Q: What does RPBE//r2SCAN+rVV10 give for the reaction O-H* + Ta(OMe)5 → O-Ta(OMe)4* + MeOH (first ligand exchange) on α-cristobalite SiO2(101) with 4.9 single silanols per nm² (1.63 nm² cell) (remark: r2SCAN+rVV10 missed its lab check on barriers)?
A: The activation barrier (from the adsorbed state) is 0.09 eV, the transition-state energy (relative to the separated reactants) is 0.33 eV, the reverse barrier (from the adsorbed products) is 0.66 eV and the overall barrier (largest rise from any state to a later one, desorption included) is 0.33 eV.